First-principles data

Formula	Symmetry	System	experiment	Method	VBM depth below vacuum [eV]
aluminum tin bismuth telluride (Al4SnBi2Te)	I-42m	(1 0 2) face	-	r2SCAN+rVV10	4.73
Ca2SnO4	Pbam	(111) surface	-	r2SCAN	5.02
magnesium indium sulfide (MgIn2S4)	Fd-3m	(1 0 0) face	-	r2SCAN	6.15
CdInGaTe4	I-4	(100) surface	-	r2SCAN	5.55
cadmium indium telluride (Cd5In2Te8)	I-4m2	(1 0 0) face	-	r2SCAN+rVV10	5.53
ordered Ga0.5Al0.5Sb	P-4m2	(1 1 2) face	-	r2SCAN	4.89
barium scandium oxide (Ba3Sc4O9)	R-3m	(01-12) face	-	r2SCAN	4.36
tetragonal Ba2MgSi2O7	-	(1 0 1) face	-	r2SCAN	5.23
sodium indium sulfide (Na3InS3)	C2/c	(0 1 0) face	-	r2SCAN+rVV10	4.83
Li4Mn2Si3O10	C2/c	(0 0 1) face	-	r2SCAN+U	5.61
lithium lead oxide (Li2PbO3)	C2/c	(1 0 1) face	-	r2SCAN	6.12
In2S5	C2/m	(20-1) surface	-	r2SCAN+rVV10	5.95
Zn2SnO4	Pnma	(010) surface	Zn2SnO4 (Fd-3m): ionisation energy = 7.94 eV	r2SCAN	6.28
ordered Sr0.5Ca0.5O	Pnma	(1 0 2) face	-	r2SCAN	3.61
K2ZnGeTe4	I-42m	(1 1 0) face	-	r2SCAN+rVV10	3.25
perovskite YVO3	Pnma	(1 2 1) face	-	r2SCAN+rVV10	3.95